First-principles data

crystal  space group  measured  method  result
chalcopyrite AgInS2  I-42d  band gap 1.87 eV (chalcopyrite, 300 K), band gap 1.9 eV (chalcopyrite, direct, at unspecified low temperature, electroreflectance)  HSE  calculated minimum direct band gap 1.47 eV; calculated band gap in the presence of spin-orbit coupling 1.46 eV
CuMoO₄ (copper molybdate)  #14  -  r²SCAN  ΔE_hull 0.0 meV per atom; cohesion energy 5.13 eV atom⁻¹; calculated density 4.76 g cm⁻³